Calculated properties

Calculations on NiAs-type MgSe (+1.5% (0001) biaxial strain) with HSE06 yield a calculated band gap of 3.20 eV. Measurements on unstrained MgSe (zinc blende, F-43m) find a band gap of 4.05 eV (300 K).

With BEEF-vdW, we obtain for Sc2CdIn in Fm-3m, No. 225 a calculated band gap of 0.00 eV.

With r2SCAN, we obtain for LuCoH6 in R-3m, No. 166 (+1.5% (0001) biaxial strain) a calculated band gap of 1.72 eV.

Calculations on Heusler FeCo2Ge in Fm-3m, No. 225 with HISS yield a calculated band gap of 0.00 eV.

With LDA, we obtain for YGaCO in R-3m, No. 166 (at the lattice parameters of YAlCO) a calculated band gap of 0.93 eV.

Calculations on CdIn2PbO6 in R-3, No. 148 with HSE06 yield a calculated band gap of 1.43 eV.

Calculations on Ba3SrNb2O9 in P-3m1, No. 164 (under uniaxial strain of +3% in the [11-20] direction, other dimensions fixed) with rev-vdW-DF2 yield a calculated band gap of 2.91 eV.

Calculations on ZrHf2Se4Te2 in P3m1, No. 156 (at the lattice parameters of ZrPt2Se4Te2) with optB88-vdW yield a calculated band gap of 0.00 eV.

Calculations on RbCuTe in P-6m2, No. 187 (at the lattice parameters of KCuTe) with HSE06 yield a calculated band gap of 1.76 eV.

With HSE06, we obtain for BaMg2N2 in P-3m1 a calculated band gap of 1.95 eV.

Calculations on CsRbLi2I4 in Imm2, No. 44 with r2SCAN+D3(BJ)-ATM yield a calculated band gap of 4.35 eV.

With HSE06, we obtain for Ta2Nb2AsP3 in Pmm2, No. 25 a calculated band gap of 0.00 eV.

With HSE12s, we obtain for Ba3In2O5Se in P4/mmm, No. 123 a calculated band gap of 1.62 eV.

Calculations on Mo3Ru in P4/mmm with HSE06 yield a calculated band gap of 0.00 eV. As measured, Mo3Ru (phase not stated) has a band gap of 0 eV (a metal, no gap).

With vdW-DF3-opt2, we obtain for Pt2B in P6_3/mmc, No. 194 a calculated band gap of 0.00 eV.

With HSE06, we obtain for WHfVO6 in P2, No. 3 (remark: doubtful) a calculated band gap of 1.90 eV.

With HISS, we obtain for InGaY2N4 in R3m a calculated band gap of 2.29 eV.

Calculations on CsLiHfBr4Cl2 in C2, No. 5 with PBEsol yield a calculated band gap of 3.54 eV.

With HSE06, we obtain for Mg2HfO4 in Fd-3m, No. 227 (at 8 GPa) a calculated band gap of 6.32 eV.

With r2SCAN, we obtain for SnSiC in P-3m1 (-1.5% uniaxial strain along [1-100]) a calculated band gap of 0.00 eV.

Calculations on Cs2PbF2Cl2 in I4/mmm, No. 139 with HSE06 yield a calculated band gap of 4.45 eV.

Calculations on Zr2SiGeO8 in I-4m2, No. 119 with ωB97X yield a calculated band gap of 11.81 eV.

With LC-ωPBE, we obtain for ZrSnPtS6 in P3m1, No. 156 a calculated band gap of 5.80 eV.

With HSE06, we obtain for TaW in P2_1/m, No. 11 a calculated band gap of 0.00 eV.

With PBEsol+D3(BJ), we obtain for InAl2P3 in I-4m2, No. 119 a calculated band gap of 1.44 eV.

Calculations on La3AlO in Pm-3m, No. 221 (shear strain of +2.25% between the [110] and [001] directions) with LDA+SOC yield a calculated band gap of 0.00 eV.

Calculations on La7In in Fm-3m, No. 225 (under uniaxial strain of +4.5% in the [110] direction) with HISS yield a calculated band gap of 0.00 eV.

With HSE06, we obtain for NaIrTe2 in P6_3/mmc, No. 194 a calculated band gap of 1.08 eV.

Calculations on PtAu4 in I4/m, No. 87 (+1.5% equibiaxial strain in (100), other strain components zero) with HSE06 yield a calculated band gap of 0.00 eV.

With HSE06, we obtain for K4HClBr2 in P2/m, No. 10 (+0.75% (001) biaxial strain) a calculated band gap of 4.79 eV.

With HSE06, we obtain for Ti2HfMo2 in R-3m, No. 166 a calculated band gap of 0.00 eV.

With M08-HX, we obtain for AlNbO4 in I-4m2, No. 119 (+2% (001) biaxial strain) a calculated band gap of 6.18 eV.